Calculated properties

- AuPd4LaSi (P4/mmm, No. 123): DFT (r2SCAN) shear modulus G 25 GPa, elastic modulus 71 GPa
- Mn2GeS4 (I-4, No. 82): DFT (r2SCAN) shear modulus G 20 GPa, elastic modulus 52 GPa